DFT results

Calculations on tetragonal Nb<sub>4</sub>Mn [I4/m] (under biaxial strain of +3% in the (001) plane, other dimensions fixed) with PBEsol yield an electronic DOS in a window of about ±0.2 eV centered on the Fermi energy of 0.957 states/eV per atom, an E(ε) − E(0) of 37.12 meV/atom and a ⟨σ<sub>∥</sub>⟩ (tension positive) of 11.49 GPa.

With LDA (VWN), we obtain for orthorhombic cobalt monosilicide (CoSi) [Pnma] (biaxial ε<sub>∥</sub> = -1.2%, (001) plane) an electronic DOS in a window of about ±0.2 eV centered on the Fermi energy of 0.521 states/eV per atom.

With PBEsol, we obtain for orthorhombic RuRhPtAl<sub>3</sub> [Amm2] (biaxial ε<sub>∥</sub> = +3%, (001) plane) an electronic DOS in a window of about ±0.2 eV centered on the Fermi energy of 0.243 states/eV per atom, an E(ε) − E(0) of 25.46 meV/atom and a ⟨σ<sub>∥</sub>⟩ (tension positive) of 9.483 GPa.

With r²SCAN, we obtain for tetragonal cobalt disilicide (CoSi<sub>2</sub>) [I4/mcm] (1.5 GPa) an electronic DOS in a window of about ±0.2 eV centered on the Fermi energy of 0.317 states/eV per atom.

With LAK, we obtain for Y4PNS2 [P2/m] an electronic DOS in a window of about ±0.2 eV centered on the Fermi energy of 0.286 states/eV per atom.

With PBEsol, we obtain for tetragonal SrPt<sub>2</sub>B<sub>2</sub>N [I4/mmm] (5 GPa) an electronic DOS in a window of about ±0.2 eV centered on the Fermi energy of 0.258 states/eV per atom.

With r²SCAN+D3(BJ), we obtain for WVS3Se [P3m1] (biaxially strained by +1% in the (0001) plane) an electronic DOS in a window of about ±0.2 eV centered on the Fermi energy of 0.249 states/eV per atom, a spin polarisation near the Fermi level of -57.76 %, a largest local spin magnetic moment μ<sub>spin</sub> of 0.965 μB, an E(ε) − E(0) of 2.928 meV/atom and a ⟨σ<sub>∥</sub>⟩ (tension positive) of 2.435 GPa.

With MS2, we obtain for W2B [I4/mcm] (-1.5% biaxial strain in the (110) plane) an electronic DOS in a window of about ±0.2 eV centered on the Fermi energy of 0.559 states/eV per atom.